Within r²SCAN+rVV10, Au_i in monoclinic As2Se3 (space group P21/c) is found to have a Bader charge on Au for defect charge state q = +3 of 0.21 e, a Bader charge on Au for defect charge state q = +2 of 0.18 e, a Bader charge on Au for defect charge state q = +1 of -0.01 e and a Bader charge on Au for defect charge state q = -1 of -0.13 e.
Au_Ti in rhombohedral TiBaO3 was studied in DFT-r2SCAN (remark: this charge state isn't settled), where its Bader charge on Au for defect charge state q = -1 equals 1.24 e.